Calculated properties

crystal & system & theory & remark & result \\
\hline
gaseous GeFBr & name: bromofluorogermylene & G0W0@ωB97X-D3(BJ)//ωB97X-D3(BJ) & not checked against measurements & BE of occupied level 7 (levels counted from the highest, degeneracies grouped) 24.2 eV; BE of occupied level 8 (levels counted from the highest, degeneracies grouped) 36.0 eV \\
gaseous PO(OH)2 & name: dihydroxooxophosphorus & G0W0@ωB97X-D3(BJ)//ωB97X-D3(BJ) & not checked against measurements & BE of occupied level 7 (levels counted from the highest, degeneracies grouped) 15.3 eV; BE of occupied level 8 (levels counted from the highest, degeneracies grouped) 15.9 eV; BE of occupied level 9 (levels counted from the highest, degeneracies grouped) 16.9 eV; BE of occupied level 10 (levels counted from the highest, degeneracies grouped) 17.4 eV; BE of occupied level 11 (levels counted from the highest, degeneracies grouped) 18.4 eV; BE of occupied level 12 (levels counted from the highest, degeneracies grouped) 21.8 eV \\
gaseous AlCl2(AsH3) & name: (arsine)dichloroaluminium & G0W0@ωB97X-D3(BJ)//ωB97X-D3(BJ) & not checked against measurements & BE of occupied level 7 (levels counted from the highest, degeneracies grouped) 12.7 eV; BE of occupied level 8 (levels counted from the highest, degeneracies grouped) 14.5 eV; BE of occupied level 9 (levels counted from the highest, degeneracies grouped) 14.7 eV; BE of occupied level 10 (levels counted from the highest, degeneracies grouped) 14.8 eV; BE of occupied level 11 (levels counted from the highest, degeneracies grouped) 22.3 eV; BE of occupied level 12 (levels counted from the highest, degeneracies grouped) 24.3 eV \\
gaseous HfCpBr3 & name: tribromo(cyclopentadienyl)hafnium & G0W0@ωB97X-D3(BJ)//ωB97X-D3(BJ) & not checked against measurements & BE of occupied level 7 (levels counted from the highest, degeneracies grouped) 12.1 eV; BE of occupied level 8 (levels counted from the highest, degeneracies grouped) 14.1 eV; BE of occupied level 9 (levels counted from the highest, degeneracies grouped) 14.6 eV; BE of occupied level 10 (levels counted from the highest, degeneracies grouped) 14.8 eV; BE of occupied level 11 (levels counted from the highest, degeneracies grouped) 18.5 eV; BE of occupied level 12 (levels counted from the highest, degeneracies grouped) 19.0 eV \\
gaseous Rh(CO)3(NO) & name: tricarbonyl(nitrosyl)rhodium & G0W0@ωB97X-D3(BJ)//ωB97X-D3(BJ) & not checked against measurements & BE of occupied level 7 (levels counted from the highest, degeneracies grouped) 17.8 eV; BE of occupied level 8 (levels counted from the highest, degeneracies grouped) 19.3 eV; BE of occupied level 9 (levels counted from the highest, degeneracies grouped) 22.4 eV; BE of occupied level 10 (levels counted from the highest, degeneracies grouped) 35.3 eV; BE of occupied level 11 (levels counted from the highest, degeneracies grouped) 36.9 eV \\
gaseous MnCp(CO)(PH3) & name: carbonyl(cyclopentadienyl)(phosphine)manganese & G0W0@ωB97X-D3(BJ)//ωB97X-D3(BJ) & not checked against measurements; a ground state's spin is unsure & BE of occupied level 7 (levels counted from the highest, degeneracies grouped) 8.9 eV; BE of occupied level 8 (levels counted from the highest, degeneracies grouped) 9.0 eV; BE of occupied level 9 (levels counted from the highest, degeneracies grouped) 9.4 eV; BE of occupied level 10 (levels counted from the highest, degeneracies grouped) 11.4 eV; BE of occupied level 11 (levels counted from the highest, degeneracies grouped) 11.6 eV; BE of occupied level 12 (levels counted from the highest, degeneracies grouped) 12.8 eV \\
gaseous SeMe(iPr) & name: isopropyl(methyl)selenium & G0W0@ωB97X-D3(BJ)//ωB97X-D3(BJ) & - & BE of occupied level 7 (levels counted from the highest, degeneracies grouped) 15.4 eV; BE of occupied level 8 (levels counted from the highest, degeneracies grouped) 15.8 eV; BE of occupied level 9 (levels counted from the highest, degeneracies grouped) 18.6 eV \\
gaseous Ta(OEt)3 & name: triethoxotantalum & G0W0@ωB97X-D3(BJ)//ωB97X-D3(BJ) & not checked against measurements & BE of occupied level 7 (levels counted from the highest, degeneracies grouped) 13.8 eV; BE of occupied level 8 (levels counted from the highest, degeneracies grouped) 14.5 eV; BE of occupied level 9 (levels counted from the highest, degeneracies grouped) 14.8 eV; BE of occupied level 10 (levels counted from the highest, degeneracies grouped) 16.0 eV; BE of occupied level 11 (levels counted from the highest, degeneracies grouped) 16.2 eV; BE of occupied level 12 (levels counted from the highest, degeneracies grouped) 16.5 eV \\
gaseous SnMe(OMe)2 & name: dimethoxo(methyl)tin & G0W0@ωB97X-D3(BJ)//ωB97X-D3(BJ) & not checked against measurements & BE of occupied level 7 (levels counted from the highest, degeneracies grouped) 12.1 eV; BE of occupied level 8 (levels counted from the highest, degeneracies grouped) 12.7 eV; BE of occupied level 9 (levels counted from the highest, degeneracies grouped) 14.2 eV; BE of occupied level 10 (levels counted from the highest, degeneracies grouped) 14.5 eV; BE of occupied level 11 (levels counted from the highest, degeneracies grouped) 14.8 eV; BE of occupied level 12 (levels counted from the highest, degeneracies grouped) 15.2 eV \\
gaseous Mn(OAc) & name: (acetato)manganese & G0W0@ωB97X-D3(BJ)//ωB97X-D3(BJ) & not checked against measurements & BE of occupied level 7 (levels counted from the highest, degeneracies grouped) 13.2 eV; BE of occupied level 8 (levels counted from the highest, degeneracies grouped) 13.4 eV; BE of occupied level 9 (levels counted from the highest, degeneracies grouped) 13.7 eV; BE of occupied level 10 (levels counted from the highest, degeneracies grouped) 13.9 eV; BE of occupied level 11 (levels counted from the highest, degeneracies grouped) 14.3 eV; BE of occupied level 12 (levels counted from the highest, degeneracies grouped) 14.6 eV \\
gaseous IrO2F2 & name: difluorodioxoiridium & G0W0@ωB97X-D3(BJ)//ωB97X-D3(BJ) & not checked against measurements & BE of occupied level 7 (levels counted from the highest, degeneracies grouped) 15.1 eV; BE of occupied level 8 (levels counted from the highest, degeneracies grouped) 15.4 eV; BE of occupied level 9 (levels counted from the highest, degeneracies grouped) 16.4 eV; BE of occupied level 10 (levels counted from the highest, degeneracies grouped) 16.8 eV; BE of occupied level 11 (levels counted from the highest, degeneracies grouped) 17.3 eV; BE of occupied level 12 (levels counted from the highest, degeneracies grouped) 17.8 eV \\
gaseous FeCl2(CO)2 & name: dicarbonyldichloroiron & G0W0@ωB97X-D3(BJ)//ωB97X-D3(BJ) & not checked against measurements & BE of occupied level 7 (levels counted from the highest, degeneracies grouped) 11.3 eV; BE of occupied level 8 (levels counted from the highest, degeneracies grouped) 11.7 eV; BE of occupied level 9 (levels counted from the highest, degeneracies grouped) 11.9 eV; BE of occupied level 10 (levels counted from the highest, degeneracies grouped) 12.3 eV; BE of occupied level 11 (levels counted from the highest, degeneracies grouped) 12.5 eV; BE of occupied level 12 (levels counted from the highest, degeneracies grouped) 12.7 eV \\
gaseous Ta(SH)4 & name: tetrakis(sulfanyl)tantalum & G0W0@ωB97X-D3(BJ)//ωB97X-D3(BJ) & not checked against measurements & BE of occupied level 7 (levels counted from the highest, degeneracies grouped) 11.3 eV; BE of occupied level 8 (levels counted from the highest, degeneracies grouped) 12.0 eV; BE of occupied level 9 (levels counted from the highest, degeneracies grouped) 14.1 eV; BE of occupied level 10 (levels counted from the highest, degeneracies grouped) 14.4 eV; BE of occupied level 11 (levels counted from the highest, degeneracies grouped) 14.7 eV; BE of occupied level 12 (levels counted from the highest, degeneracies grouped) 22.1 eV \\
gaseous Ni(allyl)(hfac) & name: (allyl)(hexafluoroacetylacetonato)nickel & G0W0@ωB97X-D3(BJ)//ωB97X-D3(BJ) & not checked against measurements & BE of occupied level 7 (levels counted from the highest, degeneracies grouped) 11.5 eV; BE of occupied level 8 (levels counted from the highest, degeneracies grouped) 12.0 eV; BE of occupied level 9 (levels counted from the highest, degeneracies grouped) 12.5 eV; BE of occupied level 10 (levels counted from the highest, degeneracies grouped) 13.9 eV; BE of occupied level 11 (levels counted from the highest, degeneracies grouped) 13.9 eV; BE of occupied level 12 (levels counted from the highest, degeneracies grouped) 14.3 eV \\
gaseous Zn(NHtBu) & name: (tert-butylamido)zinc & G0W0@ωB97X-D3(BJ)//ωB97X-D3(BJ) & not checked against measurements & BE of occupied level 7 (levels counted from the highest, degeneracies grouped) 12.1 eV; BE of occupied level 8 (levels counted from the highest, degeneracies grouped) 12.9 eV; BE of occupied level 9 (levels counted from the highest, degeneracies grouped) 13.0 eV; BE of occupied level 10 (levels counted from the highest, degeneracies grouped) 13.7 eV; BE of occupied level 11 (levels counted from the highest, degeneracies grouped) 14.0 eV; BE of occupied level 12 (levels counted from the highest, degeneracies grouped) 15.0 eV \\
gaseous IrCp(N2) & name: (cyclopentadienyl)(dinitrogen)iridium & G0W0@ωB97X-D3(BJ)//ωB97X-D3(BJ) & not checked against measurements & BE of occupied level 7 (levels counted from the highest, degeneracies grouped) 10.6 eV; BE of occupied level 8 (levels counted from the highest, degeneracies grouped) 10.8 eV; BE of occupied level 9 (levels counted from the highest, degeneracies grouped) 13.5 eV; BE of occupied level 10 (levels counted from the highest, degeneracies grouped) 13.5 eV; BE of occupied level 11 (levels counted from the highest, degeneracies grouped) 13.9 eV; BE of occupied level 12 (levels counted from the highest, degeneracies grouped) 14.3 eV \\
gaseous BCl2(SMe) & name: dichloro(methanethiolato)borane & G0W0@ωB97X-D3(BJ)//ωB97X-D3(BJ) & - & BE of occupied level 7 (levels counted from the highest, degeneracies grouped) 15.1 eV; BE of occupied level 8 (levels counted from the highest, degeneracies grouped) 15.7 eV; BE of occupied level 9 (levels counted from the highest, degeneracies grouped) 17.0 eV \\
gaseous SiH(NEt2) & name: (diethylamido)hydridosilicon & G0W0@ωB97X-D3(BJ)//ωB97X-D3(BJ) & - & BE of occupied level 7 (levels counted from the highest, degeneracies grouped) 14.2 eV; BE of occupied level 8 (levels counted from the highest, degeneracies grouped) 14.5 eV; BE of occupied level 9 (levels counted from the highest, degeneracies grouped) 15.0 eV; BE of occupied level 10 (levels counted from the highest, degeneracies grouped) 15.4 eV; BE of occupied level 11 (levels counted from the highest, degeneracies grouped) 16.3 eV; BE of occupied level 12 (levels counted from the highest, degeneracies grouped) 17.4 eV \\
gaseous Y(SiH3)Cl2 & name: dichloro(silyl)yttrium & G0W0@ωB97X-D3(BJ)//ωB97X-D3(BJ) & not checked against measurements & BE of occupied level 7 (levels counted from the highest, degeneracies grouped) 13.0 eV; BE of occupied level 8 (levels counted from the highest, degeneracies grouped) 17.1 eV; BE of occupied level 9 (levels counted from the highest, degeneracies grouped) 24.2 eV; BE of occupied level 10 (levels counted from the highest, degeneracies grouped) 34.2 eV \\
gaseous CH2FCl & name: chlorofluoromethane & G0W0@ωB97X-D3(BJ)//ωB97X-D3(BJ) & - & BE of occupied level 7 (levels counted from the highest, degeneracies grouped) 18.4 eV \\
gaseous Hmmp & name: 1-methoxy-2-methyl-2-propanol & G0W0@ωB97X-D3(BJ)//ωB97X-D3(BJ) & - & BE of occupied level 7 (levels counted from the highest, degeneracies grouped) 14.8 eV; BE of occupied level 8 (levels counted from the highest, degeneracies grouped) 14.9 eV; BE of occupied level 9 (levels counted from the highest, degeneracies grouped) 15.7 eV; BE of occupied level 10 (levels counted from the highest, degeneracies grouped) 16.7 eV; BE of occupied level 11 (levels counted from the highest, degeneracies grouped) 16.8 eV; BE of occupied level 12 (levels counted from the highest, degeneracies grouped) 17.3 eV \\
gaseous WHF3 & name: trifluorohydridotungsten & G0W0@ωB97X-D3(BJ)//ωB97X-D3(BJ) & not checked against measurements & BE of occupied level 7 (levels counted from the highest, degeneracies grouped) 17.0 eV; BE of occupied level 8 (levels counted from the highest, degeneracies grouped) 36.6 eV; BE of occupied level 9 (levels counted from the highest, degeneracies grouped) 37.2 eV \\
gaseous WF5(NH2) & name: amidopentafluorotungsten & G0W0@ωB97X-D3(BJ)//ωB97X-D3(BJ) & not checked against measurements & BE of occupied level 7 (levels counted from the highest, degeneracies grouped) 16.8 eV; BE of occupied level 8 (levels counted from the highest, degeneracies grouped) 17.5 eV; BE of occupied level 9 (levels counted from the highest, degeneracies grouped) 18.0 eV; BE of occupied level 10 (levels counted from the highest, degeneracies grouped) 18.9 eV; BE of occupied level 11 (levels counted from the highest, degeneracies grouped) 18.9 eV; BE of occupied level 12 (levels counted from the highest, degeneracies grouped) 28.1 eV \\
gaseous GaH2(OH2) & name: aquadihydridogallium & G0W0@ωB97X-D3(BJ)//ωB97X-D3(BJ) & not checked against measurements & BE of occupied level 7 (levels counted from the highest, degeneracies grouped) 16.7 eV; BE of occupied level 8 (levels counted from the highest, degeneracies grouped) 20.4 eV; BE of occupied level 9 (levels counted from the highest, degeneracies grouped) 25.6 eV; BE of occupied level 10 (levels counted from the highest, degeneracies grouped) 34.0 eV \\
gaseous Nb(O)HEt2 & name: diethylhydridooxoniobium & G0W0@ωB97X-D3(BJ)//ωB97X-D3(BJ) & not checked against measurements & BE of occupied level 7 (levels counted from the highest, degeneracies grouped) 13.2 eV; BE of occupied level 8 (levels counted from the highest, degeneracies grouped) 13.9 eV; BE of occupied level 9 (levels counted from the highest, degeneracies grouped) 14.9 eV; BE of occupied level 10 (levels counted from the highest, degeneracies grouped) 15.8 eV; BE of occupied level 11 (levels counted from the highest, degeneracies grouped) 15.9 eV; BE of occupied level 12 (levels counted from the highest, degeneracies grouped) 20.2 eV \\
gaseous ScCl2I & name: dichloroiodoscandium & G0W0@ωB97X-D3(BJ)//ωB97X-D3(BJ) & not checked against measurements & BE of occupied level 7 (levels counted from the highest, degeneracies grouped) 20.9 eV; BE of occupied level 8 (levels counted from the highest, degeneracies grouped) 24.5 eV \\
gaseous MoO2Cl2(NHMe2) & name: dichloro(dimethylamine)dioxomolybdenum & G0W0@ωB97X-D3(BJ)//ωB97X-D3(BJ) & not checked against measurements & BE of occupied level 7 (levels counted from the highest, degeneracies grouped) 13.2 eV; BE of occupied level 8 (levels counted from the highest, degeneracies grouped) 13.7 eV; BE of occupied level 9 (levels counted from the highest, degeneracies grouped) 14.0 eV; BE of occupied level 10 (levels counted from the highest, degeneracies grouped) 14.1 eV; BE of occupied level 11 (levels counted from the highest, degeneracies grouped) 14.4 eV; BE of occupied level 12 (levels counted from the highest, degeneracies grouped) 14.6 eV \\
gaseous Y(OH)(OEt)2 & name: diethoxo(hydroxo)yttrium & G0W0@ωB97X-D3(BJ)//ωB97X-D3(BJ) & not checked against measurements & BE of occupied level 7 (levels counted from the highest, degeneracies grouped) 15.3 eV; BE of occupied level 8 (levels counted from the highest, degeneracies grouped) 15.7 eV; BE of occupied level 9 (levels counted from the highest, degeneracies grouped) 19.7 eV; BE of occupied level 10 (levels counted from the highest, degeneracies grouped) 23.4 eV; BE of occupied level 11 (levels counted from the highest, degeneracies grouped) 28.6 eV; BE of occupied level 12 (levels counted from the highest, degeneracies grouped) 29.4 eV \\